compound  functional  remark  electron barrier [eV]  hole barrier [eV]
Ti2AlN on GaSb(110)  r2SCAN with HSE06 band edges  this method failed a lab check: a barrier's change between two contacts on one III–V crystal; this method failed a lab check: a barrier's change between two nitrides or other such compounds on Si or Ge  0.35  0.18
ZrZn on c-BN(001)  r2SCAN with HSE06 band edges  this method failed its lab check  2.98  2.80